DFT results

KSrSiTe3 (space group C2/m) was studied in PBEsol's bands and phonons, by Fröhlich's formula, where its Fröhlich coupling constant α of the more strongly coupled carrier equals 2.4.